{"formula": "Bi4PbHg3Na2", "sg": "P4/mmm", "xc": "r²SCAN+rVV10, from the Fermi surface", "direction-averaged plasma frequency [eV]": 5.84}
{"formula": "Nb5S", "sg": "Amm2", "xc": "PBE, from the Fermi surface", "direction-averaged plasma frequency [eV]": 4.08}
{"formula": "antiperovskite tetrairon mononitride", "xc": "r²SCAN, from the Fermi surface", "direction-averaged plasma frequency [eV]": 3.24}
{"formula": "Ga2RhLi", "sg": "Fm-3m", "xc": "r²SCAN, from the Fermi surface", "direction-averaged plasma frequency [eV]": 7.58}
{"formula": "KP2", "sg": "Cmcm", "xc": "r²SCAN+rVV10, from the Fermi surface", "direction-averaged plasma frequency [eV]": 2.38}
{"formula": "Bi2Pd3S2", "sg": "C2/m", "xc": "r²SCAN, from the Fermi surface", "direction-averaged plasma frequency [eV]": 3.58}
{"formula": "PdBe5", "sg": "F-43m", "xc": "r²SCAN, from the Fermi surface", "direction-averaged plasma frequency [eV]": 3.29}
{"formula": "FeRbH3", "sg": "P63/mmc", "xc": "r²SCAN, from the Fermi surface", "direction-averaged plasma frequency [eV]": 2.90}
{"formula": "Rh2Sn3", "sg": "P-3m1", "xc": "r²SCAN, from the Fermi surface", "direction-averaged plasma frequency [eV]": 4.11}
{"formula": "AuPt3B", "sg": "P-62m", "xc": "r²SCAN, from the Fermi surface", "direction-averaged plasma frequency [eV]": 5.45}
{"formula": "trinickel phosphide", "sg": "R3", "xc": "PBEsol, from the Fermi surface", "direction-averaged plasma frequency [eV]": 2.28}
{"formula": "IrLaSiN", "sg": "P4/nmm", "xc": "r²SCAN, from the Fermi surface", "direction-averaged plasma frequency [eV]": 3.85}
{"formula": "K4MgGa5", "sg": "Imm2", "xc": "r²SCAN, from the Fermi surface", "direction-averaged plasma frequency [eV]": 1.43}
{"formula": "Nb5B8S2", "sg": "P-3m1", "xc": "r²SCAN+rVV10, from the Fermi surface", "direction-averaged plasma frequency [eV]": 4.05}
{"formula": "BiNa2Sb", "sg": "Fm-3m", "xc": "r²SCAN, from the Fermi surface", "direction-averaged plasma frequency [eV]": 8.46}
{"formula": "FeWP", "sg": "Pnma", "xc": "PBE, from the Fermi surface", "direction-averaged plasma frequency [eV]": 2.09}